r2SCAN with semicore states run on amorphous InGaZnO4 (cooled at 270 K/ps), O atom (bonded to 4 In at 2.13 to 2.35 Å), defect-free, quenched sample 6 (remark: such values missed their lab check; a learned potential made the glass) finished: electric quadrupole coupling constant C_Q of the O-17 nucleus = -2.19 MHz
rev-vdW-DF2 run on SiMeCl3 adsorbed on Ru(0001), with a quarter layer of O in hcp hollows (2×2), coverage 0.99 per nm², intact (remark: not checked against measurements; at best metastable, as a reacted form is lower in r2SCAN+rVV10) finished: ΔE_ads (negative means binding) = -0.70 eV